DFT results

TaVP2(100) surface (No. 44), 6.5 Å film by PBE => mean nearest-neighbour distance 2.371 Å, slab thickness d between the centres of the outermost atoms 5.257 Å, shortest interatomic contact 2.265 Å